First-principles data

We ran r²SCAN on Pd4In in I4/m, #87 and found that its enthalpy of formation is -0.4 eV atom⁻¹. We ran r2SCAN+rVV10 on Au2ScGaO4 in P2/m, #10 and found that its enthalpy of formation is -1.9 eV atom⁻¹.